DFT results

With TASK, we obtain for near-interface O vacancy in HfSiO<sub>4</sub>/Si(001) (interface 1: HfSiO<sub>4</sub>/top Si(001) face, depth into amorphous HfSiO<sub>4</sub>: 0.4 Å, site coordination: 1 Hf + 1 Si) (remark: one site in one model; one charge is only metastable; a lower structure may be missing; the same calculation in HSE06 missed its lab check) a thermodynamic transition level ε(+2/+1) relative to the Si valence band maximum of -0.41 eV and a thermodynamic transition level ε(+2/0) relative to the Si valence band maximum of -0.40 eV. With r²SCAN+rVV10, we obtain for a Si atom (bonded to 3 H and N, and to Ru of the surface) of intact adsorbed SiH3(NiPr2) on Ru(0001)-(2×2) with 0.25 ML of O in hcp sites (adsorbate coverage of 0.99 per nm²) (remark: at best metastable, as a reacted form is lower) a length of the shortest silicon–hydrogen bond of 1.48 Å, a length of the longest silicon–hydrogen bond of 1.61 Å, a bond distance R(Si–N) of 1.70 Å, a d(Si–Ru_surf) of 2.95 Å and a height above the topmost non-hydrogen atom of the adsorbate-free surface of 1.7 Å.